V2CdCl6 (C2/m), sheet, 1 layer by r2SCAN+rVV10 (remark: not the ground state) → total magnetic moment per atom 0.7 μ_B/atom